Relaxed structures from a DFT study of Cd on Si's site at the 30° Shockley partial in Si (Fd-3m)

They can include metastable forms and reference structures, such as a clean host or a free molecule. Learned potentials proposed many of the starting structures, and made any amorphous part.

The defect in the dipole's cell (CdSi575, charge +2), relaxed in r2SCAN:
576
Lattice="20.5541 -18.8822 0.9265 19.5229 18.8822 -0.7957 0 0 15.3992" pbc="T T T"
Si 11.991 9.022 -0.313
Si 27.563 9.831 -0.268
Si 25.378 6.678 -0.168
Si 25.357 9.027 -0.184
Si 14.232 9.798 -0.201
Si 14.26 12.165 -0.181
Si 16.55 3.528 -0.08
Si 23.225 3.531 -0.059
Si 16.498 5.885 -0.149
Si 23.169 5.885 -0.12
Si 18.723 6.664 -0.121
Si 18.705 9.022 -0.141
Si 20.928 9.805 -0.137
Si 20.938 12.163 -0.113
Si 16.499 12.946 -0.124
Si 23.156 12.951 -0.139
Si 16.564 15.308 -0.051
Si 23.194 15.308 -0.074
Si 21.017 2.74 -0.038
Si 18.802 16.104 -0.029
Si 12.38 -0.411 0.142
Si 18.922 -0.399 0.088
Si 14.554 0.387 0.073
Si 21.13 0.386 0.072
Si 19.054 -2.753 0.187
Si 12.424 -2.779 0.267
Si 25.759 -2.752 0.275
Si 28.085 -6.672 0.416
Si 10.287 -6.034 0.433
Si 10.283 -3.724 0.432
Si 8.045 -6.719 0.549
Si 30.321 -5.859 0.523
Si 30.326 -3.473 0.479
Si 5.876 -2.768 0.662
Si 32.594 -2.731 0.822
Si 5.956 -0.388 0.838
Si 3.792 0.413 0.928
Si 39.537 -0.409 1.041
Si 37.337 0.398 1.088
Si 32.792 -0.382 1.247
Si 4.064 2.767 1.158
Si 6.332 3.531 1.24
Si 6.375 5.895 1.32
Si 33.107 3.601 1.425
Si 33.13 5.943 1.475
Si 8.625 6.644 1.522
Si 28.68 6.751 1.631
Si 28.678 9.083 1.64
Si 10.875 9.83 1.587
Si 9.187 -0.623 1.712
Si 10.949 2.693 1.681
Si 30.897 2.879 1.657
Si 13.135 5.875 1.684
Si 15.357 9.022 1.736
Si 24.249 9.805 1.75
Si 13.173 3.512 1.766
Si 26.528 3.558 1.82
Si 19.84 5.88 1.814
Si 26.492 5.911 1.754
Si 15.366 6.66 1.761
Si 22.056 6.664 1.805
Si 22.034 9.019 1.786
Si 17.588 9.804 1.78
Si 17.607 12.165 1.804
Si 24.251 12.154 1.77
Si 19.835 12.951 1.819
Si 17.679 2.742 1.869
Si 24.335 2.749 1.875
Si 19.896 3.524 1.877
Si 19.891 15.31 1.89
Si 22.114 16.108 1.872
Si 15.601 -0.4 2.046
Si 22.251 -0.403 2.007
Si 28.811 -0.387 2.011
Si 11.247 0.367 2.039
Si 17.809 0.388 2.012
Si 24.445 0.394 1.994
Si 17.955 -16.119 2.085
Si 20.182 -15.322 2.067
Si 20.236 -12.964 2.148
Si 20.179 -3.538 2.122
Si 15.729 -2.756 2.133
Si 22.397 -2.756 2.133
Si 15.819 -12.162 2.2
Si 22.466 -12.181 2.167
Si 15.821 -9.811 2.23
Si 22.485 -9.821 2.2
Si 18.037 -9.03 2.194
Si 24.717 -9.044 2.25
Si 18.015 -6.675 2.184
Si 24.707 -6.682 2.232
Si 13.572 -5.906 2.244
Si 20.233 -5.894 2.177
Si 13.528 -3.551 2.193
Si 26.9 -3.535 2.24
Si 11.386 -9.063 2.348
Si 26.938 -5.898 2.313
Si 9.169 -2.882 2.324
Si 29.123 -2.716 2.329
Si 30.876 0.616 2.263
Si 29.199 -9.857 2.409
Si 11.375 -6.723 2.369
Si 31.451 -6.672 2.475
Si 6.938 -5.949 2.493
Si 6.959 -3.611 2.538
Si 33.699 -5.915 2.656
Si 33.748 -3.548 2.728
Si 7.257 0.369 2.689
Si 36.014 -2.78 2.802
Si 2.718 -0.405 2.839
Si 0.525 0.401 2.885
Si 36.286 -0.423 3.01
Si 34.119 0.382 3.086
Si 7.476 2.708 3.149
Si 34.197 2.76 3.297
Si 32.026 6.717 3.42
Si 9.747 3.431 3.538
Si 29.789 3.723 3.549
Si 9.751 5.822 3.48
Si 29.784 6.034 3.546
Si 11.992 9.023 3.538
Si 11.986 6.643 3.583
Si 14.23 9.804 3.647
Si 27.571 9.834 3.587
Si 14.317 2.734 3.733
Si 27.651 2.773 3.734
Si 16.493 5.879 3.702
Si 23.174 5.887 3.732
Si 18.719 6.661 3.73
Si 25.382 6.685 3.684
Si 18.705 9.02 3.708
Si 25.361 9.035 3.667
Si 20.927 9.807 3.713
Si 14.256 12.173 3.666
Si 20.943 12.166 3.735
Si 16.496 12.948 3.73
Si 23.164 12.954 3.709
Si 21.021 2.742 3.815
Si 16.544 3.521 3.774
Si 23.226 3.533 3.795
Si 16.554 15.308 3.803
Si 23.217 15.312 3.771
Si 18.792 16.104 3.825
Si 18.951 -0.397 3.936
Si 25.525 -0.4 3.949
Si 21.152 0.389 3.928
Si 27.696 0.406 3.903
Si 21.273 -16.115 3.987
Si 16.88 -15.316 4.034
Si 23.515 -15.32 4.014
Si 19.06 -2.752 4.037
Si 12.229 -0.428 4.048
Si 14.443 0.384 3.955
Si 16.917 -12.958 4.108
Si 23.574 -12.961 4.095
Si 19.136 -12.173 4.082
Si 19.146 -9.815 4.116
Si 21.369 -9.035 4.122
Si 21.351 -6.677 4.111
Si 16.904 -5.893 4.11
Si 23.577 -5.9 4.142
Si 16.851 -3.54 4.058
Si 23.526 -3.543 4.08
Si 12.417 -2.774 4.124
Si 25.746 -2.749 4.127
Si 25.817 -12.188 4.162
Si 12.508 -9.832 4.243
Si 25.843 -9.821 4.187
Si 14.714 -9.03 4.164
Si 14.693 -6.679 4.157
Si 28.083 -9.044 4.306
Si 28.093 -6.665 4.262
Si 10.244 -5.911 4.29
Si 10.225 -3.55 4.296
Si 30.348 -3.459 4.306
Si 8.039 -6.707 4.404
Si 30.332 -5.848 4.361
Si 5.918 -2.786 4.503
Si 32.634 -2.741 4.647
Si 6.132 -0.425 4.624
Si 3.923 0.396 4.729
Si 30.941 0.616 4.728
Si 39.51 -0.411 4.929
Si 32.997 -0.408 4.988
Si 37.323 0.397 4.982
Si 4.081 2.758 4.997
Si 6.344 3.521 5.073
Si 33.136 3.615 5.243
Si 6.384 5.889 5.161
Si 33.142 5.953 5.32
Si 30.936 2.873 5.373
Si 8.63 6.643 5.367
Si 10.874 9.837 5.435
Si 10.921 2.68 5.546
Si 13.125 5.866 5.537
Si 28.688 6.744 5.499
Si 28.682 9.077 5.499
Si 13.157 3.498 5.62
Si 26.497 5.907 5.602
Si 15.359 6.654 5.611
Si 15.355 9.017 5.582
Si 22.033 9.02 5.636
Si 17.587 9.8 5.629
Si 24.246 9.803 5.601
Si 24.245 12.152 5.625
Si 29.006 -0.352 5.741
Si 17.683 2.744 5.718
Si 24.345 2.747 5.725
Si 19.897 3.527 5.727
Si 26.541 3.553 5.656
Si 19.841 5.882 5.664
Si 22.056 6.666 5.654
Si 17.611 12.16 5.65
Si 19.839 12.95 5.667
Si 19.898 15.308 5.732
Si 22.124 16.11 5.712
Si 17.83 0.391 5.842
Si 17.96 -16.116 5.943
Si 20.184 -15.317 5.925
Si 15.633 -0.401 5.856
Si 22.255 -0.401 5.879
Si 24.453 0.393 5.869
Si 20.238 -12.958 6.001
Si 15.828 -12.153 6.046
Si 22.467 -12.173 6.02
Si 18.041 -9.025 6.046
Si 18.017 -6.671 6.038
Si 20.234 -5.891 6.03
Si 13.535 -3.554 6.042
Si 20.18 -3.536 5.976
Si 15.733 -2.755 5.975
Si 22.397 -2.755 5.987
Si 11.091 0.349 5.988
Si 15.825 -9.804 6.08
Si 22.489 -9.812 6.051
Si 24.722 -9.033 6.101
Si 24.719 -6.67 6.08
Si 13.577 -5.907 6.086
Si 26.925 -3.512 6.08
Si 11.388 -9.064 6.172
Si 11.379 -6.727 6.17
Si 26.953 -5.88 6.158
Si 29.161 -2.69 6.154
Si 29.201 -9.856 6.256
Si 31.447 -6.663 6.324
Si 9.143 -2.871 6.301
Si 6.929 -5.946 6.35
Si 6.94 -3.611 6.419
Si 33.696 -5.912 6.51
Si 33.745 -3.546 6.583
Si 2.787 -0.404 6.641
Si 7.089 0.398 6.642
Si 36.005 -2.773 6.659
Si 0.596 0.401 6.7
Si 36.204 -0.41 6.889
Si 9.14 -0.618 6.955
Si 34.013 0.417 6.965
Si 7.446 2.726 7.018
Si 34.172 2.781 7.148
Si 9.743 5.828 7.333
Si 32.033 6.721 7.267
Si 9.73 3.441 7.394
Si 29.844 3.59 7.357
Si 29.823 5.94 7.374
Si 11.981 6.645 7.433
Si 11.99 9.025 7.385
Si 27.561 9.839 7.429
Si 25.379 6.675 7.531
Si 25.359 9.026 7.515
Si 14.232 9.797 7.494
Si 14.262 12.162 7.507
Si 14.329 2.735 7.579
Si 27.669 2.775 7.572
Si 16.549 3.529 7.622
Si 23.228 3.53 7.641
Si 16.497 5.886 7.552
Si 23.171 5.884 7.581
Si 18.721 6.666 7.581
Si 18.704 9.024 7.56
Si 20.926 9.807 7.564
Si 20.937 12.165 7.589
Si 16.501 12.944 7.574
Si 23.155 12.953 7.562
Si 16.567 15.304 7.644
Si 23.192 15.31 7.627
Si 27.878 0.43 7.688
Si 21.021 2.74 7.665
Si 18.806 16.104 7.669
Si 21.289 -16.114 7.832
Si 12.377 -0.41 7.843
Si 18.926 -0.397 7.797
Si 25.661 -0.39 7.765
Si 14.55 0.388 7.774
Si 21.135 0.387 7.786
Si 16.869 -15.316 7.886
Si 23.528 -15.321 7.856
Si 23.582 -12.962 7.939
Si 19.135 -12.172 7.934
Si 16.844 -3.535 7.91
Si 23.544 -3.532 7.927
Si 19.054 -2.751 7.889
Si 16.914 -12.957 7.958
Si 25.824 -12.193 8.007
Si 19.15 -9.813 7.966
Si 25.846 -9.823 8.034
Si 14.71 -9.03 8.015
Si 21.374 -9.031 7.973
Si 14.685 -6.679 8.009
Si 21.361 -6.672 7.959
Si 16.897 -5.89 7.961
Si 23.588 -5.891 7.989
Si 12.423 -2.778 7.966
Si 25.773 -2.743 7.971
Si 12.497 -9.815 8.092
Si 28.093 -6.662 8.11
Si 10.287 -6.032 8.132
Si 10.283 -3.724 8.132
Si 28.085 -9.043 8.154
Si 8.043 -6.713 8.248
Si 30.327 -5.839 8.212
Si 30.337 -3.447 8.156
Si 5.875 -2.766 8.364
Si 32.616 -2.74 8.503
Si 5.952 -0.387 8.54
Si 3.786 0.414 8.63
Si 39.576 -0.412 8.744
Si 37.392 0.397 8.782
Si 32.921 -0.404 8.877
Si 4.063 2.766 8.858
Si 6.331 3.531 8.94
Si 6.375 5.895 9.02
Si 33.13 3.615 9.113
Si 33.144 5.953 9.172
Si 8.624 6.645 9.221
Si 30.916 2.915 9.307
Si 28.69 6.743 9.296
Si 28.681 9.077 9.324
Si 10.873 9.836 9.284
Si 9.183 -0.622 9.412
Si 10.947 2.694 9.381
Si 13.133 5.878 9.383
Si 26.503 5.902 9.443
Si 15.355 9.026 9.435
Si 24.25 9.804 9.448
Si 13.171 3.514 9.466
Si 26.551 3.547 9.501
Si 19.84 5.881 9.514
Si 15.364 6.663 9.461
Si 22.057 6.665 9.504
Si 22.035 9.019 9.486
Si 17.586 9.806 9.481
Si 17.605 12.167 9.506
Si 24.251 12.153 9.469
Si 19.834 12.952 9.521
Si 17.679 2.743 9.569
Si 24.355 2.746 9.566
Si 19.897 3.525 9.576
Si 19.888 15.31 9.592
Si 22.112 16.109 9.574
Si 15.598 -0.4 9.747
Si 22.3 -0.398 9.705
Si 28.93 -0.355 9.692
Si 11.244 0.368 9.739
Si 17.805 0.39 9.713
Si 24.517 0.394 9.68
Si 31.021 0.648 9.734
Si 17.964 -16.117 9.787
Si 20.188 -15.319 9.771
Si 20.241 -12.961 9.849
Si 20.186 -3.533 9.82
Si 15.728 -2.755 9.832
Si 22.406 -2.752 9.83
Si 15.829 -12.152 9.899
Si 22.471 -12.177 9.867
Si 15.827 -9.803 9.928
Si 22.49 -9.816 9.9
Si 18.043 -9.023 9.894
Si 24.723 -9.038 9.949
Si 18.021 -6.669 9.883
Si 24.717 -6.674 9.929
Si 13.572 -5.905 9.943
Si 20.239 -5.888 9.876
Si 13.528 -3.551 9.893
Si 26.926 -3.521 9.933
Si 11.387 -9.063 10.044
Si 26.95 -5.887 10.009
Si 9.169 -2.881 10.023
Si 29.156 -2.698 10.026
Si 29.199 -9.855 10.107
Si 11.375 -6.724 10.068
Si 31.447 -6.663 10.172
Si 6.939 -5.949 10.193
Si 6.959 -3.612 10.239
Si 33.702 -5.931 10.348
Si 33.761 -3.571 10.409
Si 7.255 0.37 10.39
Si 36.022 -2.78 10.498
Si 2.72 -0.405 10.549
Si 0.528 0.399 10.599
Si 36.34 -0.429 10.696
Si 34.169 0.357 10.751
Si 7.476 2.708 10.848
Si 34.179 2.739 10.996
Si 32.025 6.713 11.115
Si 9.746 3.432 11.237
Si 29.785 3.738 11.218
Si 9.75 5.823 11.179
Si 29.777 6.051 11.224
Si 11.99 9.026 11.236
Si 11.985 6.645 11.282
Si 14.228 9.805 11.349
Si 27.577 9.821 11.28
Si 14.316 2.735 11.431
Si 27.654 2.78 11.433
Si 16.492 5.882 11.402
Si 23.18 5.885 11.427
Si 18.718 6.663 11.43
Si 25.39 6.679 11.374
Si 18.704 9.022 11.408
Si 25.364 9.03 11.363
Si 20.927 9.807 11.412
Si 14.252 12.175 11.37
Si 20.943 12.166 11.435
Si 16.492 12.949 11.432
Si 23.165 12.953 11.409
Si 21.027 2.742 11.51
Si 16.542 3.523 11.472
Si 23.236 3.529 11.485
Si 16.547 15.31 11.507
Si 23.215 15.312 11.471
Si 18.785 16.104 11.528
Si 18.96 -0.396 11.628
Si 21.166 0.389 11.612
Si 27.807 0.421 11.632
Si 21.275 -16.116 11.69
Si 16.865 -15.326 11.735
Si 23.516 -15.321 11.716
Si 19.062 -2.751 11.734
Si 12.226 -0.428 11.747
Si 25.6 -0.399 11.651
Si 14.44 0.384 11.653
Si 16.914 -12.964 11.807
Si 23.575 -12.962 11.795
Si 19.134 -12.176 11.783
Si 19.146 -9.816 11.815
Si 21.371 -9.034 11.821
Si 21.356 -6.674 11.808
Si 16.905 -5.894 11.808
Si 23.585 -5.896 11.839
Si 16.852 -3.539 11.756
Si 23.537 -3.536 11.776
Si 12.416 -2.774 11.823
Si 25.767 -2.75 11.823
Si 25.817 -12.19 11.862
Si 12.507 -9.832 11.941
Si 25.842 -9.823 11.887
Si 14.714 -9.031 11.862
Si 14.693 -6.679 11.856
Si 28.082 -9.048 12.006
Si 28.088 -6.669 11.962
Si 10.245 -5.913 11.989
Si 10.224 -3.552 11.995
Si 30.34 -3.467 12.019
Si 8.042 -6.716 12.102
Si 30.324 -5.854 12.067
Si 5.918 -2.787 12.205
Si 32.647 -2.817 12.341
Si 6.133 -0.426 12.328
Si 3.925 0.394 12.436
Cd 30.867 0.586 12.378
Si 33.109 -0.541 12.614
Si 39.497 -0.41 12.644
Si 37.299 0.392 12.698
Si 4.083 2.757 12.698
Si 6.345 3.52 12.774
Si 33.092 3.58 12.943
Si 6.383 5.888 12.861
Si 33.124 5.936 13.019
Si 30.835 3.012 13.125
Si 8.629 6.642 13.067
Si 10.872 9.831 13.137
Si 10.921 2.68 13.245
Si 13.124 5.867 13.236
Si 28.691 6.729 13.201
Si 28.682 9.067 13.199
Si 13.157 3.498 13.319
Si 26.493 5.91 13.301
Si 15.359 6.655 13.311
Si 22.059 6.664 13.35
Si 15.354 9.019 13.284
Si 22.035 9.018 13.334
Si 17.586 9.801 13.329
Si 24.25 9.801 13.297
Si 24.247 12.15 13.323
Si 17.684 2.744 13.414
Si 24.343 2.748 13.422
Si 19.9 3.526 13.422
Si 26.538 3.557 13.355
Si 19.843 5.881 13.36
Si 17.61 12.162 13.351
Si 19.838 12.95 13.367
Si 19.895 15.309 13.433
Si 22.122 16.109 13.412
Si 17.831 0.39 13.532
Si 24.466 0.394 13.549
Si 17.949 -16.12 13.644
Si 20.177 -15.321 13.626
Si 15.633 -0.401 13.551
Si 22.261 -0.402 13.562
Si 28.893 -0.397 13.635
Si 20.234 -12.962 13.702
Si 15.816 -12.166 13.744
Si 22.463 -12.177 13.72
Si 18.037 -9.032 13.745
Si 18.014 -6.675 13.736
Si 20.234 -5.895 13.727
Si 13.534 -3.555 13.741
Si 20.179 -3.537 13.672
Si 15.733 -2.756 13.673
Si 22.4 -2.756 13.682
Si 11.092 0.349 13.688
Si 15.817 -9.811 13.779
Si 22.485 -9.817 13.75
Si 24.719 -9.041 13.8
Si 24.711 -6.678 13.78
Si 13.576 -5.91 13.785
Si 26.913 -3.53 13.783
Si 11.386 -9.069 13.871
Si 11.377 -6.729 13.869
Si 26.946 -5.898 13.861
Si 29.157 -2.726 13.891
Si 29.199 -9.859 13.957
Si 31.441 -6.67 14.029
Si 6.933 -5.952 14.048
Si 9.144 -2.871 14
Si 6.942 -3.616 14.118
Si 33.688 -5.922 14.22
Si 33.739 -3.555 14.31
Si 2.781 -0.405 14.345
Si 7.094 0.398 14.342
Si 35.992 -2.776 14.366
Si 0.586 0.399 14.408
Si 36.12 -0.407 14.589
Si 9.143 -0.619 14.656
Si 33.878 0.407 14.678
Si 7.448 2.726 14.719
Si 34.136 2.767 14.851
Si 9.744 5.827 15.034
Si 32.021 6.711 14.971
Si 9.732 3.44 15.094
Si 29.804 3.606 15.13
Si 29.802 5.957 15.111
Si 11.982 6.643 15.133
Si 14.33 2.735 15.277
Si 27.628 2.783 15.291
Si 21.287 -16.116 15.532
Si 25.57 -0.401 15.492
Si 27.758 0.431 15.463
Si 16.845 -15.329 15.583
Si 23.526 -15.324 15.555
Si 23.58 -12.964 15.639
Si 19.125 -12.18 15.633
Si 16.843 -3.538 15.608
Si 23.531 -3.541 15.626
Si 16.901 -12.967 15.658
Si 25.822 -12.196 15.707
Si 19.143 -9.82 15.666
Si 25.842 -9.828 15.735
Si 14.706 -9.036 15.715
Si 21.368 -9.038 15.672
Si 14.682 -6.683 15.709
Si 21.353 -6.678 15.659
Si 16.895 -5.894 15.66
Si 23.58 -5.9 15.69
Si 12.491 -9.819 15.793
Si 28.081 -9.051 15.856
